Computed values

With PBEsol, we obtain for tetragonal VW3 (P4/mmm) a room-temperature resistivity of 4.2 uOhm cm.

With PBEsol, we obtain for tetragonal CuAgMnSnSe4 (I-4) (using the CuAgHgSnSe4 cell parameters) a magnetic moment of 0.60 μB per atom.

Calculations on tetragonal TiPd2 (I4/mmm) ([100] axis strained by +3%, remaining dimensions unchanged) with HSE06 yield a computed band-gap energy of 0.00 eV.

With PBEsol, we obtain for tetragonal HfZrSn (I4mm) an enthalpy of formation of -0.43 eV/atom.